Calculated properties

[r²SCAN ΔSCF on r²SCAN+rVV10 geometries] OH-terminated amorphous InGaZnO4 (6.9 OH nm⁻²), O atom (bonded to C, and to Ga of the surface) of intact adsorbed HCOOH, adsorbed at a surface density of 0.86 × 10¹⁴ per cm² (remark: not checked against measurements; one small patch, and a learned potential made the glass; the surface is metastable, as it has a lower form): O 1s XPS chemical shift referenced to the O atom bonded to C in the free HCOOH molecule = -1.54 eV, O 1s XPS shift due to initial-state effects, relative to C-bound O in HCOOH vapor = 0.34 eV, O 1s core-level shift minus its initial-state part, relative to O bonded to C in gas-phase HCOOH = -1.88 eV